crystal, system, theory, remark, Hirshfeld magnetic moment of Sr [μB], total magnetization [μB]
Sr single atom + V_Se(top) in free-standing 1T-HfSe2 monolayer, "deposited from above, final relaxed position", r2SCAN+rVV10, the spin state depends on the k-mesh, 0.01, 2
one Sr adatom on free-standing 1L 1H-MoS2 with one substitutional Nb (Nb_Mo), at its landing site, r2SCAN+rVV10, the spin state depends on the k-mesh, 0.00, 1